First-principles data

crystal & theory & remark & result \\
\hline
O grain boundary diffusion along the Σ9 (114)[1-10] symmetric tilt boundary in fcc Ir & r2SCAN meta-GGA & this method missed its lab check & activation energy including any defect formation (along [1-10]) 0.83 eV; activation energy including any defect formation (along [22-1]) 2.95 eV; activation energy in the easiest direction minus the bulk's -2.04 eV; activation energy in the easiest direction minus the bulk's, plus the segregation energy -3.56 eV \\
diffusion of Ge along the fcc Rh Σ5 (210)[001] symmetric tilt GB & RPBE & the same calculation in r2SCAN missed its lab check & activation energy including any defect formation (along [001]) 1.55 eV \\
O diffusing through the bulk of bcc Nb & GGA-PBEsol & the same calculation in r2SCAN missed its lab check & activation energy including any defect formation 1.08 eV \\
Al diffusion along the Σ5 (001) twist grain boundary in fcc Cu & RPBE & the same calculation in r2SCAN missed its lab check; may depend on the cell's width & activation energy including any defect formation (along [-130]) 0.76 eV; activation energy in the easiest direction minus the bulk's -0.87 eV; activation energy in the easiest direction minus the bulk's, plus the segregation energy -0.92 eV \\